TlPbPS4 (Pnma, orthorhombic)
functional: r²SCAN+rVV10
average net Bader charge per Tl atom: 0.68 e
average net Bader charge per Pb atom: 1.16 e
average net Bader charge per P atom: 1.58 e
average net Bader charge per S atom: -0.85 e

FeIr5 (P-62m, hexagonal)
functional: DFT (r2SCAN)
magnetic moment per atom: 0.00 μB/atom

Cs3Li2UCl9 (P-3m1, trigonal)
functional: r²SCAN+U
occupied Cl 3p band centre relative to the VBM: -2.13 eV

Pd3S (I-4, tetragonal)
functional: DFT (r2SCAN)
ε2 at 0.5 eV excluding the intraband (Drude) term: 75
ε2 at 0.75 eV excluding the intraband (Drude) term: 63
ε2 at 1 eV excluding the intraband (Drude) term: 46
ε2 at 1.25 eV excluding the intraband (Drude) term: 34
ε2 at 1.5 eV excluding the intraband (Drude) term: 26
ε2 at 2 eV excluding the intraband (Drude) term: 18

Ba2SnSbS5 (Cmc21)
functional: r²SCAN+rVV10
DOS(EF): 0.20 per eV per atom

TlMo2O2Cl7 (Pmmn, orthorhombic)
functional: r²SCAN+U+rVV10
elastic stiffness C11: 32.2 GPa
elastic stiffness C12: 11.0 GPa
elastic stiffness C13: 11.7 GPa
elastic stiffness C22: 35.1 GPa
elastic stiffness C23: 8.7 GPa
elastic stiffness C33: 20.2 GPa

C14H26CoO6 (P-1)
functional: r²SCAN+rVV10
elastic stiffness C24: -1.9 GPa
elastic stiffness C25: -1.4 GPa
elastic stiffness C26: 1.5 GPa
elastic stiffness C34: 0.2 GPa
elastic stiffness C35: 2.7 GPa
elastic stiffness C36: -1.9 GPa

SrCuP2 (Cmcm, orthorhombic)
functional: DFT (r2SCAN)
400–700 nm absorption cross section per volume of a sphere in water in the small-particle limit: 22 μm²/μm³
700–1350 nm absorption cross section per volume of a sphere in water in the small-particle limit: 4.8 μm²/μm³